1. AlB2N3 (#115), at 1.5 GPa: LDA calculated smallest direct gap 3.321 eV
2. Ca2MgNP (#123): HSE calculated smallest direct gap 0.326 eV